Calculated properties

* CrH3 in Pm-3m: PBEsol volume 5.0 Å3/atom
* BiSc2Se in Pmmn: r2SCAN bulk modulus B 73 GPa